formula & system & method & result \\
\hline
aqueous C6H4O7⁴⁻ & singlet; ligand, in any protonation state: citrate & ωB97M-V/SMD//B3LYP-D4 with no outer waters & IAO charge on the most negative donor atom -1.05 e \\
C$_4$H$_5$O$_5$(1−) (solvent: water) & singlet, closed by a hydrogen bond from an acidic OH to another of its oxygens, protonated at alcohol O and carboxyl O; ligand, in any protonation state: L-malate & ωB97M-V/SMD//B3LYP-D4 with no outer waters & IAO charge on the most negative donor atom -0.69 e; maximum hydrogen IAO charge 0.391 e \\
C$_6$H$_{19}$N$_4$⁺(aq) & singlet, protonated at amine N; ligand, in any protonation state: triethylenetetramine & ωB97M-V/SMD//B3LYP-D4 with no outer waters & IAO charge on the most negative donor atom -0.71 e; maximum hydrogen IAO charge 0.346 e \\
aqueous C4H4O5²⁻ & singlet, protonated at alcohol O; ligand, in any protonation state: L-malate & ωB97M-V/SMD//B3LYP-D4 with no outer waters & IAO charge on the most negative donor atom -0.79 e; maximum hydrogen IAO charge 0.385 e \\
C$_8$H$_5$O$_4$(1−) (solvent: water) & singlet, protonated at carboxyl O; ligand, in any protonation state: phthalate & ωB97M-V/SMD//B3LYP-D4 with no outer waters & IAO charge on the most negative donor atom -0.76 e; maximum hydrogen IAO charge 0.432 e \\
CH$_3$N$_4$⁺(aq) & singlet, protonated at ring N ×2; ligand, in any protonation state: tetrazolate & ωB97M-V/SMD//B3LYP-D4 with no outer waters & IAO charge on the most negative donor atom -0.17 e; maximum hydrogen IAO charge 0.423 e \\
C$_2$H$_3$N$_4$(1−) (solvent: water) & singlet; ligand, in any protonation state: 3-amino-1,2,4-triazole & ωB97M-V/SMD//B3LYP-D4 with no outer waters & IAO charge on the most negative donor atom -0.63 e; maximum hydrogen IAO charge 0.317 e \\
aqueous C3H8NO2S⁺ & singlet, protonated at amine N, carboxyl O and thiol S; ligand, in any protonation state: L-cysteinate & ωB97M-V/SMD//B3LYP-D4 with no outer waters & IAO charge on the most negative donor atom -0.57 e; maximum hydrogen IAO charge 0.442 e \\
C$_3$H$_6$NO$_3$(1−) (solvent: water) & singlet, protonated at alcohol O; ligand, in any protonation state: L-serinate & ωB97M-V/SMD//B3LYP-D4 with no outer waters & IAO charge on the most negative donor atom -0.78 e; maximum hydrogen IAO charge 0.382 e \\
C$_7$H$_7$N$_2$⁺(aq) & singlet, protonated at ring N ×2; ligand, in any protonation state: benzimidazole & ωB97M-V/SMD//B3LYP-D4 with no outer waters & IAO charge on the most negative donor atom -0.32 e; maximum hydrogen IAO charge 0.392 e \\
C$_2$H$_7$O$_7$P$_2$(1−) (solvent: water) & singlet, closed by a hydrogen bond from an acidic OH to another of its oxygens, protonated at alcohol O and phosphoryl O ×3; ligand, in any protonation state: 1-hydroxyethane-1,1-diphosphonate & ωB97M-V/SMD//B3LYP-D4 with no outer waters & IAO charge on the most negative donor atom -1.09 e; maximum hydrogen IAO charge 0.434 e \\
aqueous-phase C$_{10}$H$_{14}$N$_2$O$_8$²⁻ & singlet, protonated at amine N ×2; ligand, in any protonation state: ethylenediaminetetraacetate & ωB97M-V/SMD//B3LYP-D4 with no outer waters & IAO charge on the most negative donor atom -0.76 e; maximum hydrogen IAO charge 0.339 e \\